Q: What does r2SCAN+SOC give for HfB2 (P-3m1)?
A: The electronic density of states near the Fermi level (within about 0.4 eV) is 0.085 states/eV per atom.

Task: estimate the LDA result for a substitutional vanadium impurity at the Ru site in modified-fluorite RuO2 (1 out of 8).
Answer: electronic density of states near the Fermi level (within about 0.4 eV) 0.649 states/eV per atom

Task: estimate the HSE06 result for Ti3Ru2Sn3 (P-62m).
Answer: electronic density of states near the Fermi level (within about 0.4 eV) 0.378 states/eV per atom

Q: What does AM05 give for a substitutional Se impurity at the Te site (Se_Te) in Pd7GaAs2Te2 (I4/mmm) (1 out of 4)?
A: The electronic density of states near the Fermi level (within about 0.4 eV) is 0.336 states/eV per atom.

Task: estimate the HSE06 result for Au5Ag6In3 (P3m1).
Answer: electronic density of states near the Fermi level (within about 0.4 eV) 0.230 states/eV per atom

Task: estimate the r2SCAN result for a substitutional F impurity at the O site (F_O) (6-fold site) in LTO La2CuO4 (1 out of 16).
Answer: electronic density of states near the Fermi level (within about 0.4 eV) 0.115 states/eV per atom

Task: estimate the HSE06 result for a neutral Te-on-Ge antisite (Te_Ge) in La4GePTe2 (P2/m) (32 atoms/cell).
Answer: electronic density of states near the Fermi level (within about 0.4 eV) 0.319 states/eV per atom

Task: estimate the HISS result for a substitutional Cd impurity at the Zn site (Cd_Zn) in MgZnSn (Cmc2_1) (1 out of 8).
Answer: electronic density of states near the Fermi level (within about 0.4 eV) 0.181 states/eV per atom